First-principles data

B–N bond cleavage in adsorbed BN on Ru(10-15), leaving B* and N* was studied in optB88-vdW//rev-vdW-DF2 (remark: the same calculation in rev-vdW-DF2 missed its lab check), where its E<sub>TS</sub> − E<sub>IS</sub>, with the adsorbed reactant as initial state equals 1.51 eV.